Calculated properties

HSEsol run on Sr2ScTaO6 [P4/mmm] finished: computed energy band gap = 4.43 eV
r2SCAN meta-GGA run on La4CoIr3Ge4 (lanthanum cobalt iridium germanide) [I-42m, tetragonal] finished: computed energy band gap = 0.00 eV
HSE06 hybrid DFT run on IrNaSSe [R3m, rhombohedral] finished: computed energy band gap = 1.27 eV
HSE06 hybrid DFT run on SnZrI6 (tin zirconium iodide) [R-3, rhombohedral] finished: computed energy band gap = 1.73 eV
BEEF-vdW run on Sc3CoIn2 [P4/mmm] finished: computed energy band gap = 0.00 eV
r2SCAN+rVV10 run on HfZrSi [P4/nmm], on the lattice of HfTiSi finished: computed energy band gap = 0.00 eV
HSE06 hybrid DFT run on Ge3MoSiTi [C2, monoclinic], (010) in-plane biaxial strain of -2.25%, no out-of-plane cell relaxation finished: computed energy band gap = 0.00 eV
HSE06 hybrid DFT run on RbK2ReO4 (rubidium potassium rhenium oxide) [I-4, tetragonal] finished: computed energy band gap = 3.47 eV
r2SCAN50 run on In2GaP2As [I-4m2], +3% biaxial strain in the (001) plane finished: computed energy band gap = 3.01 eV
GW (G0W0@r2SCAN) run on Ga3Ge2O14SbSr3 [P321, trigonal] finished: computed energy band gap = 5.61 eV
r2SCAN+D4 run on CaMgS2 (calcium magnesium sulfide) [P4/mmm, tetragonal], +2.4% (001) biaxial strain finished: computed energy band gap = 2.79 eV
r2SCAN meta-GGA run on V8Rh [I4/mmm] finished: computed energy band gap = 0.00 eV
HSE06 hybrid DFT run on Ge2HfN2Zr3 [P3m1, trigonal] finished: computed energy band gap = 0.00 eV
PBE0 run on chalcopyrite GeN2Zn, -1% (001) biaxial strain finished: computed energy band gap = 3.76 eV; vs measured: unstrained GeN2Zn (Pna21): band gap = 3.4 eV (direct)
DFT-LDA run on intermetallic HfIr2Ga [I4/mmm, tetragonal], -0.8% (001) biaxial strain finished: computed energy band gap = 0.00 eV
DFT (PBEsol) run on InBiO4 [Cmmm], +0.75% biaxial strain in the (001) plane finished: computed energy band gap = 0.00 eV
r2SCAN meta-GGA run on Heusler NbCo2Al [Fm-3m] finished: computed energy band gap = 0.00 eV
DFT (PBEsol) run on Pb2HfZrO6 (lead hafnium zirconium oxide) [P1, triclinic], under 1.5 GPa pressure finished: computed energy band gap = 2.49 eV
HSE06 hybrid DFT run on Ni3Sb (nickel antimonide) [Pm-3m, cubic] finished: computed energy band gap = 0.00 eV
r2SCAN meta-GGA run on intermetallic AlHfZn [I4mm, tetragonal], in the MgHfZn lattice finished: computed energy band gap = 0.00 eV
HISS+SOC run on SSe2TeZn4 [R3m, rhombohedral] finished: computed energy band gap = 0.00 eV
HSE06 hybrid DFT run on CdSc3O (cadmium scandium oxide) [Pm-3m, cubic] finished: computed energy band gap = 0.00 eV
HSE06 hybrid DFT run on MgTe [P42/mnm] finished: computed energy band gap = 3.26 eV; vs measured: MgTe (phase not stated): band gap = 3.6 eV
DFT-LDA run on HfSnS4 [P3m1], +1.5% biaxial strain in the (0001) plane finished: computed energy band gap = 0.95 eV
B3LYP run on F4H2KTl [I422, tetragonal] finished: computed energy band gap = 6.30 eV
HSE06 hybrid DFT run on AsN3Nb2Ta2 [Pmm2, orthorhombic] finished: computed energy band gap = 0.40 eV
SOGGA11-X run on Ag2TeI4 [I4/m] finished: computed energy band gap = 4.05 eV
r2SCAN meta-GGA run on Cd2Cl3I3 [C2, monoclinic], +1% (001) biaxial strain finished: computed energy band gap = 2.56 eV
optB86b-vdW run on intermetallic V2MoRu [Fm-3m, cubic] finished: computed energy band gap = 0.00 eV
HSE06 hybrid DFT run on LiAgS (lithium silver sulfide) [F-43m, cubic], in the LiAgSe lattice finished: computed energy band gap = 1.47 eV
DD-PBE0 run on AlSiS [R-3m] finished: computed energy band gap = 1.73 eV
BEEF-vdW run on AgHg2GaTe4 (silver mercury gallium telluride) [I-42m, tetragonal], +1.2% (001) biaxial strain finished: computed energy band gap = 0.00 eV